{"formula": "FeCoSi", "sg": "P-62m", "case": "(11-21) surface", "xc": "r2SCAN", "surface energy per unit area [J/m2]": 2.04}
{"formula": "Fe3ZnN", "sg": "Pm-3m", "case": "(100) surface", "xc": "r2SCAN", "surface energy per unit area [J/m2]": 1.60}